- H-terminated Si(111) with one H per top-layer Si atom, etch step (*Si)GeBr3 + HF(g) → *SiH + GeBr3F(g) (HF breaking the last Ge-Si back bond), cell area 1.15 nm²: HSE06-D3(BJ)//r2SCAN+rVV10 (remark: r2SCAN+rVV10 missed its lab check on barriers; a lower path may exist) reaction barrier with respect to the adsorbed reactant 2.59 eV, transition state energy with respect to the separated reactants 2.36 eV, reverse barrier height referenced to the adsorbed products 2.06 eV
- atomic Si(ads) on the Si-terminated (100) plane of MnP-type PdSi, surface reconstruction not considered: DFT-PBEsol (remark: the same calculation in r2SCAN missed its lab check on pure metals' adatoms; a lower path may exist; another, rearranged cut of this plane is lower; this ideal face wouldn't be stable in equilibrium) migration barrier along [010] 0.27 eV, migration barrier across [010] 0.60 eV, energy barrier for migration transverse to [010] from the lowest metastable minimum on the path 0.60 eV
- an isolated pair of neutral Cr and Ga atoms, lowest electronic state found, head-on collision, by centre-of-mass energy: scalar-relativistic r2SCAN (remark: not checked against measurements) distance of closest approach r0 at E = 1000 eV 0.530 Å, distance of closest approach r0 at E = 3000 eV 0.3741 Å
- W (110), bare, (cyclopentadienyl)tris(dimethylamido)hafnium adsorbed on a full inhibitor layer of trimethoxy(propyl)silane (bound by Si(nPr)(OMe)3 → SiC5H13O2* + CH2O* + ½ H2; 2.0 per nm²), less one molecule per cell,, supercell area of 1.48 nm²: r2SCAN+rVV10 (remark: the reference layer relaxed to a lower form) shortest distance from the molecule's C to the surface's W 2.27 Å, Hf height of the precursor above the pristine layer's top heavy atom -0.6 Å, net QTAIM (Bader) charge of the adsorbed species -1.03 e